DFT results

When CaYO2(NO2) (space group Cm) is calculated with an optimally tuned hybrid (PBE-based, with a spin-orbit correction), the calculated lowest direct band gap minus fundamental band gap from the optimally tuned hybrid is 0.22 eV. We ran an optimally tuned hybrid (PBE-based, from PBEsol's permittivity) on holmium silver selenide (HoAgSe2) (space group P-421m) (permittivity: PBEsol) (remark: 4f levels left out) and found that its calculated lowest direct band gap minus fundamental band gap from the optimally tuned hybrid is 0.00 eV, its tuned short-range exact-exchange mixing parameter is 33.0 % and its spatial spread of the Wannier orbital on which the hybrid functional is tuned is 2.50 Å². When KLi2NbO4 (space group P3121) is calculated with an optimally tuned hybrid (PBE-based, with a spin-orbit correction), the calculated lowest direct band gap minus fundamental band gap from the optimally tuned hybrid is 0.17 eV. When calcium oxide (CaO2) (space group P212121) is calculated with an optimally tuned hybrid (PBE-based), the calculated lowest direct band gap minus fundamental band gap from the optimally tuned hybrid is 0.05 eV, the tuned short-range exact-exchange mixing parameter is 37.9 % and the spatial spread of the Wannier orbital on which the hybrid functional is tuned is 1.71 Å².